Simulation summary

Ag5SeF4 in I4/m / r²SCAN / Bader partial charge averaged over Ag sites: 0.69 e / Bader partial charge averaged over Se sites: -0.43 e / Bader partial charge averaged over F sites: -0.76 e